Computed values

formula  symmetry  case  functional  heat of solution of Si on C's site [eV]  heat of solution of Si on C's site at saturation [eV]  change of volume by one atom of Si on C's site [Å³]
VTiC2  R-3m  Si at infinite dilution  DFT-r2SCAN  3.44  4.03  11.0